First-principles data

Formula; Space group; Case; Theory; Remark; Result
SrCu3Ru4O12; Im-3; -; DFT-r2SCAN; -; atomic volume 10 Å3/atom
Sr3Au8; Immm, no. 71; -; MS2; -; calculated band gap 0.0 eV
TiPdGe; F-43m, no. 216; -; HSE06, with r2SCAN's spin-orbit correction; -; calculated band gap Eg in the photovoltaic cell 0.95 eV
CoSeS; Pmn21; -; DFT-r2SCAN; -; enthalpy of formation -0.4 eV per atom
half-Heusler MgPtSb; F-43m; -; DFT-r2SCAN; -; atomic volume 21 Å3/atom
Sc4PS3; Pm-3m, no. 221; -; the RPA on formation and cohesion (on r2SCAN's orbitals); -; "RPA atomization energy per atom 5.38 eV per atom; RPA-calculated E_form -1.97 eV per atom"
FePt2Be; P4/mmm, no. 123; -; DFT-r2SCAN; -; magnetization M 0.9 μ_B/atom
LiMgN; F-43m; -; DFT-r2SCAN; -; bulk modulus B 108 GPa
BaPt2Sn2; P2_1/m, no. 11; -; the RPA on formation and cohesion (on r2SCAN's orbitals); from white Sn; RPA-calculated E_form -0.88 eV per atom
Zr4Fe4Ge7; I4/mmm; -; DFT-r2SCAN; -; "largest atomic magnetic moment 2.31 μ_B; magnetic polarization J 0.00 T; magnitude of the spin polarization at the Fermi level 0.00 %; ferromagnetic stabilization energy relative to the lowest competing magnetic order -42 meV per magnetic atom"
Mg8PdPt2; Immm, no. 71; -; DFT-r2SCAN; -; bulk modulus B 75 GPa
In2GeTe; I-42d, no. 122; -; DFT-HSE06; -; "HSE06 Young's modulus 55 GPa; modulus of rigidity from HSE06 21 GPa; bulk modulus B 42.8 GPa"
ZnCoSi2O6; C2/c, no. 15; -; r2SCAN+U; -; magnetization M 0.0 μ_B/atom
WRu2Zn; Fm-3m, no. 225; (221)-oriented surface; DFT-r2SCAN; -; surface energy σ 3.0 J/m^2
Th2NiZnGe2; Pmm2; -; DFT-r2SCAN; -; "shear modulus 64 GPa; modulus of elasticity 163 GPa"
AgVI3; R-3, no. 148; -; DFT-HSE06; -; calculated Eg (direct) 3.60 eV